Simulation summary

[HSE06+D3] CBrN (Pmmn), at 8 GPa: lowest optical phonon at the zone centre (negative if imaginary) = 90.84 cm⁻¹
[GGA-PBEsol] Ta2TiMoP4 (Pmm2): lowest optical phonon at the zone centre (negative if imaginary) = 121.1 cm⁻¹